First-principles data

Mn at the Σ7 (321)[-111] symmetric tilt grain boundary in fcc Ir, one solute atom per 0.83 nm²
functional: DFT-r2SCAN
remark: this method missed its lab check
segregation energy at the most stable site, relative to a substitutional site in bulk Ir (negative = favorable segregation): -0.06 eV